DFT results

* rhombohedral RbTe$_{2}$Se$_{6}$ [R$\bar{3}$m], at 2 GPa: DFT (r2SCAN) unit-cell parameter a 9.272 Å, length of lattice vector c 23.77 Å, ρ 4.586 g/cm³, mean nearest-neighbour distance 2.692 Å, shortest Te nearest-neighbour distance 2.664 Å, distance from tellurium to the furthest atom in its first coordination sphere 2.949 Å
* ZrCu2Cd [Fm-3m]: DFT (PBE) unit-cell parameter a 6.404 Å, ρ 8.363 g/cm³, mean nearest-neighbour distance 2.773 Å
* tetragonal Hf$_{2}$Au intermetallic [I4/mmm], (001) in-plane biaxial strain of +1.5%: DFT (PBEsol) unit-cell parameter a 3.257 Å, length of lattice vector c 11.32 Å, ρ 15.31 g/cm³, mean nearest-neighbour distance 2.943 Å, shortest Au nearest-neighbour distance 2.943 Å, distance from gold to the furthest atom in its first coordination sphere 3.257 Å [expt.: unstrained Hf2Au (C11b, I4/mmm): a = 3.231, c = 11.606 Å]
* trigonal HfTiMo$_{2}$CN$_{3}$ [P3m1], +2.4% [1$\bar{1}$00] uniaxial strain: DFT (PBE) unit-cell parameter a 2.993 Å, length of lattice vector c 11.31 Å, ρ 9.089 g/cm³, mean nearest-neighbour distance 2.190 Å, shortest Ti nearest-neighbour distance 2.164 Å, distance from titanium to the furthest atom in its first coordination sphere 2.198 Å
* orthorhombic NdMn$_{2}$BP [Cmcm]: DFT (PBE) unit-cell parameter a 3.859 Å, unit cell dimension b 10.65 Å, length of lattice vector c 7.026 Å
* monoclinic ordered Na$_{0.5}$Li$_{0.5}$GeTaO$_{5}$ [C2]: DFT (PBEsol) unit-cell parameter a 6.619 Å, unit cell dimension b 8.977 Å, length of lattice vector c 7.383 Å, ρ 5.800 g/cm³, mean nearest-neighbour distance 1.854 Å, ∠(a, c) of the conventional cell 114.5 °
* tetragonal NaSr$_{2}$LaTi$_{4}$O$_{12}$ [P$\bar{4}$2m], (001) in-plane biaxial strain of -1.6%: DFT (PBE) unit-cell parameter a 5.432 Å, length of lattice vector c 7.984 Å, ρ 5.079 g/cm³, mean nearest-neighbour distance 2.078 Å, shortest La nearest-neighbour distance 2.504 Å, distance from lanthanum to the furthest atom in its first coordination sphere 2.964 Å
* Pb2ZrSnO6 [Amm2], -1.5% biaxial strain in the (100) plane: DFT (PBEsol) unit-cell parameter a 4.171 Å, unit cell dimension b 8.086 Å, length of lattice vector c 8.179 Å, ρ 8.672 g/cm³, mean nearest-neighbour distance 2.125 Å, shortest O nearest-neighbour distance 1.985 Å